1. individual Ir atom on the (110) surface of Ta: r2SCAN+rVV10 shortest distance to an Ta atom at the most stable adsorption site 2.45 Å, vertical distance above the outermost atom of the clean surface, at the minimum-energy site 1.74 Å, Bader charge at the most stable site -1.21 e, magnitude of the Hirshfeld atomic spin population N↑ − N↓ of the adatom at the minimum-energy site 0.00 μ_B
2. individual N adatom on the bare Ta-terminated (0001) face of θ-phase TaN: rev-vdW-DF2 shortest distance to an Ta atom at the most stable adsorption site 2.03 Å, vertical distance above the outermost atom of the clean surface, at the minimum-energy site 1.18 Å, Bader charge at the most stable site -1.41 e, magnitude of the Hirshfeld atomic spin population N↑ − N↓ of the adatom at the minimum-energy site 0.00 μ_B